First-principles data

Q: What does DFT (r2SCAN) give for Lu5Ir4Ge10 in P4/mbm?
A: The ΔEf is -0.77 eV atom⁻¹.

Q: What does DFT (r2SCAN) give for MgMn3Au2Te12 in Pm?
A: The ΔEf is -0.32 eV atom⁻¹.

Task: estimate the DFT (r2SCAN) result for Sc₂V₂C₃ in C2/m, no. 12.
Answer: ΔEf -0.64 eV atom⁻¹

Q: What does DFT (r2SCAN) give for ScHf₅O₁₁(OH) in P2₁/c, no. 14?
A: The ΔEf is -3.58 eV atom⁻¹.

Q: What does r2SCAN+rVV10 give for Sr₃Mg₃Te₂O₁₂ in Ia3̄d, no. 230?
A: The ΔEf is -2.52 eV atom⁻¹.

Task: estimate the DFT (r2SCAN) result for W₇Tc₅Zn₂Si₂₂ in Cmmm, no. 65.
Answer: ΔEf -0.37 eV atom⁻¹

Task: estimate the DFT-PBEsol result for Zr₃Pd₂N₂ in R3̄m, no. 166.
Answer: ΔEf -1.22 eV atom⁻¹

Task: estimate the hybrid DFT (HSE06) result for Bi₁₂Ga₁₁BO₄₈ in Cmmm, no. 65.
Answer: ΔEf -1.11 eV atom⁻¹

Task: estimate the DFT (r2SCAN) result for NaBa₈Sr₆Gd(O₂)₁₆ in P1, no. 1.
Answer: ΔEf -2.04 eV atom⁻¹

Task: estimate the DFT (r2SCAN) result for Rh2InSn3 in Fmm2.
Answer: ΔEf -0.38 eV atom⁻¹

Task: estimate the r2SCAN+rVV10 result for RbSr₂Co₅Ge₅ in P4/nmm, no. 129.
Answer: ΔEf -0.28 eV atom⁻¹

Q: What does DFT (r2SCAN) give for K₂Gd₄MgHf₂O₁₂ in C2/c, no. 15?
A: The ΔEf is -3.35 eV atom⁻¹.